Simulation summary

crystal & symmetry & theory & result \\
\hline
sodium silver plutonium sulfide Na$_{3}$AgPu$_{2}$S$_{6}$ & C2/m, no. 12 & DFT-r2SCAN & effective mass m$_{n}$* for electrons 10° away from the a axis 5.4 m0; electron effective mass along the b axis 19 m0; electron effective mass along a direction 10° from the reciprocal axis c* 29 m0 \\
yttrium titanium oxide Y$_{2}$Ti$_{2}$O$_{7}$ & Cmc2$_{1}$, no. 36 & DFT-r2SCAN & electron effective mass along [100] 1.1 m0; electron effective mass along the b axis 23 m0; c-axis electron effective mass 38 m0 \\
magnesium cadmium bromide Mg$_{2}$CdBr$_{6}$ & P$\bar{3}$1m, no. 162 & r²SCAN+rVV10 & in-plane (ab) electron effective mass 0.37 m0; c-axis electron effective mass 0.42 m0 \\
C$_{18}$H$_{14}$Cl$_{4}$CuN$_{4}$O$_{10}$ & P$\bar{1}$, no. 2 & r²SCAN+rVV10 & effective mass of electrons in the [1$\bar{1}$0] direction 26 m0 \\
RbPuTe2 & R-3m & r²SCAN+rVV10 & in-plane (ab) electron effective mass 6.5 m0 \\
C$_{8}$H$_{7}$N$_{3}$ & P2$_{1}$/c, no. 14 & r²SCAN+rVV10 & effective mass m$_{n}$* for electrons 2° away from the a axis 3.0 m0; electron effective mass along the b axis 4.7 m0; electron effective mass along a direction 2° from the reciprocal axis c* 20 m0 \\
C10H16N4O8P2 & P-1 & r²SCAN+rVV10 & effective mass of conduction electrons along a direction inclined 14° to the reciprocal lattice vector a* 11 m0; effective electron mass along a direction 15° from [010] 20 m0 \\
PrTlP$_{2}$S$_{7}$ & P2$_{1}$/c, no. 14 & r²SCAN+rVV10 & electron effective mass at 5° from [101] 1.4 m0; electron effective mass along the b axis 3.4 m0; electron effective mass at 8° from [10$\bar{1}$] 5.0 m0 \\
Sr4OCl6 & P63mc & r²SCAN+rVV10 & in-plane (ab) electron effective mass 0.42 m0; c-axis electron effective mass 0.38 m0 \\
sodium platinum fluoride Na$_{3}$PtF$_{7}$ & Cm, no. 8 & DFT-r2SCAN & electron effective mass along the b axis 4.2 m0; effective mass m$_{n}$* for electrons 5° away from the a axis 4.8 m0; electron effective mass along a direction 5° from the reciprocal axis c* 7.1 m0 \\
OsSrTeO$_{6}$ & P312, no. 149 & DFT-r2SCAN & in-plane (ab) electron effective mass 3.5 m0 \\
iron aluminum hydride FeAlH$_{3}$ & Cmcm, no. 63 & r²SCAN+rVV10 & c-axis electron effective mass 0.50 m0; electron effective mass along [100] 0.61 m0; electron effective mass along the b axis 18 m0 \\
strontium palladium arsenide Sr$_{3}$PdAs$_{2}$ & Pnma, no. 62 & r²SCAN+rVV10 & electron effective mass along the b axis 0.30 m0; c-axis electron effective mass 0.46 m0; electron effective mass along [100] 0.80 m0 \\
InSbSe & Pm, no. 6 & r²SCAN+rVV10 & electron effective mass along the b axis 0.29 m0; effective mass m$_{n}$* for electrons 23° away from the a axis 0.30 m0; electron effective mass along a direction 23° from the reciprocal axis c* 0.62 m0 \\
manganese tantalum niobium oxide MnTaNbO$_{6}$ & P2$_{1}$2$_{1}$2, no. 18 & r²SCAN+U & c-axis electron effective mass 11 m0; electron effective mass along [100] 12 m0; electron effective mass along the b axis 13 m0 \\
rubidium tin vanadium fluoride RbSn$_{2}$VF$_{8}$ & P$\bar{1}$, no. 2 & r²SCAN+U+rVV10 & electron effective mass at 13° from [1$\bar{1}$0] 14 m0; effective mass m$_{n}$* for electrons 23° away from the a axis 44 m0 \\
AuTlCl$_{2}$F$_{2}$ & C2/c, no. 15 & r²SCAN+rVV10 & effective mass of conduction electrons along a direction inclined 12° to the reciprocal lattice vector a* 1.9 m0; electron effective mass along the b axis 2.4 m0; electron effective mass m$_{e}$* at 12° from c 9.6 m0 \\
C$_{6}$H$_{10}$Br$_{2}$HgN$_{2}$S$_{4}$ & P$\bar{1}$, no. 2 & r²SCAN+rVV10 & electron effective mass along a direction 44° from the reciprocal axis c* 3.7 m0; m$_{e}$* at 37° from the (010) plane normal 5.5 m0; effective mass m$_{n}$* for electrons 29° away from the a axis 7.2 m0 \\
Zn$_{3}$O$_{9}$S$_{2}$ & Cmcm, no. 63 & DFT-r2SCAN & c-axis electron effective mass 0.43 m0; electron effective mass along [100] 0.46 m0; electron effective mass along the b axis 0.49 m0 \\
potassium calcium phosphide KCaP & P4/nmm, no. 129 & r²SCAN+rVV10 & in-plane (ab) electron effective mass 0.29 m0; c-axis electron effective mass 0.50 m0 \\
PbScO$_{5}$As & C2/c, no. 15 & DFT-r2SCAN & electron effective mass at 10° from [10$\bar{1}$] 0.76 m0; electron effective mass at 13° from [101] 1.1 m0; electron effective mass along the b axis 3.8 m0 \\
rubidium dysprosium copper sulfide RbDy$_{2}$CuS$_{4}$ & Cmcm, no. 63 & DFT-r2SCAN & electron effective mass along [100] 0.31 m0; electron effective mass along the b axis 0.99 m0; c-axis electron effective mass 2.2 m0 \\
BaLaCuS3 & Pnma & r²SCAN+rVV10 & electron effective mass along the b axis 0.42 m0; electron effective mass along [100] 0.73 m0; c-axis electron effective mass 1.7 m0 \\
C$_{12}$H$_{9}$InO$_{6}$ & Pmc2$_{1}$, no. 26 & r²SCAN+rVV10 & electron effective mass along [100] 4.0 m0; electron effective mass along the b axis 5.0 m0; c-axis electron effective mass 7.7 m0 \\
monoclinic Dy2ErO6Rb3 & C2/m & DFT-r2SCAN & electron effective mass along the b axis 0.55 m0; electron effective mass along [100] 0.55 m0; conduction-band effective mass normal to the (001) plane 0.64 m0 \\
alpha-P$_{3}$N$_{5}$ & C2/c, no. 15 & DFT-r2SCAN & effective mass m$_{n}$* for electrons 2° away from the a axis 0.51 m0; electron effective mass along the b axis 0.97 m0; electron effective mass along a direction 2° from the reciprocal axis c* 7.8 m0 \\
SnRbICl$_{2}$ & P2$_{1}$/m, no. 11 & r²SCAN+rVV10 & electron effective mass along [100] 0.12 m0; electron effective mass along the b axis 2.6 m0 \\
calcium bismuth nickel oxide CaBiNiO$_{5}$ & P2$_{1}$/c, no. 14 & r²SCAN+U & effective mass of electrons in the [10$\bar{1}$] direction 2.1 m0; electron effective mass along the b axis 3.7 m0; electron effective mass at 22° from [101] 6.6 m0 \\
C$_{10}$H$_{24}$AlNO & P$\bar{1}$, no. 2 & r²SCAN+rVV10 & electron effective mass at 20° from [1$\bar{1}$1] 1.0 m0; electron effective mass at 22° from [1$\bar{1}$$\bar{1}$] 1.6 m0; electron effective mass at 9° from [110] 6.0 m0 \\
calcium mercury bromide CaHgBr$_{2}$ & R$\bar{3}$m, no. 166 & r²SCAN+rVV10 & in-plane (ab) electron effective mass 0.58 m0; c-axis electron effective mass 5.7 m0 \\
Au3NbTe2Se2 & Cmm2 & r²SCAN+rVV10 & electron effective mass along [100] 0.50 m0; c-axis electron effective mass 0.59 m0; electron effective mass along the b axis 0.88 m0 \\
rubidium cadmium scandium bromide RbCd$_{2}$ScBr$_{8}$ & C2/m, no. 12 & r²SCAN+rVV10 & electron effective mass along the b axis 0.77 m0; electron effective mass along [100] 1.2 m0; conduction-band effective mass normal to the (001) plane 14 m0 \\